Computed values

At the RPBE//rev-vdW-DF2 level, the reaction CH3OH* → CH2OH* + H* on Ru(0001) precovered with 1.9 (Cp) per nm² (1.59 nm² cell) (remark: any barrier to entering the layer is left out) shows an apparent activation energy relative to the gas-phase reactant of 1.09 eV. According to r²SCAN+rVV10//rev-vdW-DF2, the reaction Mo(CH2CHCH2)Cp(CO)2* → Mo(CH2CHCH)Cp(CO)2* + H* on Mo(110) precovered with 11.4 O per nm² (surface cell area 1.75 nm²) (remark: the same calculation in rev-vdW-DF2 missed its lab check on clean surfaces' barriers; the layer has a lower arrangement that the search missed; the layer rearranges into a higher form than its reference, and a lower one may exist) has an apparent activation energy relative to the gas-phase reactant of -1.60 eV and a change in apparent activation energy relative to the clean surface, both measured from the gas phase of 3.23 eV.